Calculated properties

| formula | space group | case | method | remark | result |
|---|---|---|---|---|---|
| Ir2Co | C2/m | - | DFT-r2SCAN | doubtful: two programs disagree under PBEsol | total magnetic moment per atom 0.8 Bohr magnetons per atom |
| orthorhombic CSi5 | C222, orthorhombic | - | PET-OMat-S (machine-learned potential) | - | ΔHf 0.2 eV/atom |
| hexagonal W2MoCrN4 | P-6m2, hexagonal | - | PET-OMat-S (machine-learned potential) | - | average volume per atom 10 Å³/atom |
| orthorhombic ordered Mg0.5Zn0.5Se | Pmc21, orthorhombic | - | DFT-HSE06 | - | me* 0.17 m0 |
| triclinic C14H12O8S4 | P-1, triclinic | -0.5% [001] uniaxial strain | r2SCAN+D3(BJ) | - | directionally averaged hole effective mass (harmonic mean) 2.192 m0 |
| cubic Ni2GaS4 | Fd-3m, cubic | - | DFT (LDA) | - | calculated band gap 0.0 eV |
| orthorhombic NiCu3Ru5 | Imm2, orthorhombic | (001) biaxial strain, ε = +1% | BEEF-vdW | - | D(E) averaged from about 0.2 eV below to about 0.2 eV above EF 1.005 states/eV per atom |
| orthorhombic Nb2Pd3Pt3 | Pmmm, orthorhombic | - | DFT-PBEsol | - | D(E) averaged from about 0.2 eV below to about 0.2 eV above EF 0.468 states/eV per atom |